- Ga dangling bond (back-bonds to two As and one O) near Al2O3 on In0.5Ga0.5As(001) with a cation-terminated surface, 0.3 Å into the In0.5Ga0.5As from interface 2, the lower cation-terminated (001) face of In0.5Ga0.5As against Al2O3: TASK (remark: one site in one model; one charge is only metastable; the same calculation in HSE06 failed its lab check on Si and SiC) transition level above valence band of In0.5Ga0.5As (+1/0) 1.05 eV